| Crystal | System | Method | Electron work function [eV] |
|---|---|---|---|
| (1 1 0)-oriented half-Heusler MnNiSb surface | film thickness 6.3 Å | DFT (PBE) | 4.45 |